crystal; symmetry; case; method; calculated smallest direct gap [eV]
PbZrO3; P4mm, no. 99; biaxially strained by +2% in the (001) plane, cell otherwise fixed; HSE06@PBE; 3.618
In3AlN4; R3m; -3% biaxial strain in the (10-10) plane; r2SCAN+D3(BJ); 0.477